compound & symmetry & method & volume per atom [Å³ per atom] \\
\hline
monoclinic TaNb$_2$MoC$_4$ & Cm & GGA-PBEsol & 10.8 \\